## α-Ga2O3, uniaxial [0001] strain of +1%
DFT (PBEsol) results
lattice constant a: 4.994 Å
lattice constant c: 13.59 Å
density: 6.360 g/cm³
mean distance to the nearest neighbour: 1.934 Å
shortest distance from Ga to its first shell of neighbours: 1.934 Å
longest distance from Ga to its first shell of neighbours: 2.084 Å
experimental value: unstrained Ga2O3 (alpha, R-3c): density 6.44 g/cm³; unstrained Ga2O3 (α (corundum type), R-3c): a = 4.979, c = 13.429 Å (297 K, X-ray diffraction)

## AgCu4As3S4 in Pm, -1.5% biaxial strain in the (001) plane
DFT (PBE) results
density of states within about 0.4 eV of the Fermi level: 0.321 states/eV per atom
energy relative to the unstrained cell: 2.551 meV/atom
mean in-plane stress, positive in tension: -1.316 GPa

## InGaNSb in Cm
rVV10 results
density: 6.148 g/cm³
mean distance to the nearest neighbour: 2.234 Å
lattice constant a: 17.80 Å
lattice constant b: 3.343 Å
lattice constant c: 5.919 Å
β of the conventional cell: 100.6 °

## Sr2TiRuO6 in I4/m, +2.4% biaxial strain parallel to (001)
LAK results
magnetic moment: 0.20 μB per atom

## GaB3N2P2 in Cm
rev-vdW-DF2 results
calculated band gap: 0.49 eV

## GaAl2N3 in Immm
DFT-LDA results
electron effective mass: 0.38 electron masses

## NiSi2 in Fm-3m, at p = 16 GPa
PET-MAD-S 1.6 (machine-learned potential) results
remark: without LO-TO splitting
highest zone-center phonon: 387 cm⁻¹

## ordered ZnS0.5Te0.5 in P3m1
PET-OMAD-S (machine-learned potential) results
formation energy: -0.54 eV per atom

## Zn2SSe in R-3m
DFT (PBEsol) results
volume: 17.1 Å³ per atom

## BaNCSCl in P2_1/m
DFT (PBE) results
electron effective mass: 1.31 electron masses

## GaBP2 in P3m1, biaxially strained by +1.6% in the (0001) plane, cell otherwise fixed
GLLB-SC results
electron effective mass: 0.33 electron masses

## TiMoCo2 in Fm-3m
revPBE results
magnetic moment: 0.91 μB per atom